{"compound": "Ba2CdH6", "space_group": "I4/mmm", "system": "neutral cadmium-on-barium antisite (Cd_Ba), cell size N_atoms = 36", "method": "PBEsol+D3(BJ)", "calculated widest gap near the Fermi level [eV]": 1.094, "calculated gap between filled and empty levels [eV]": 1.094}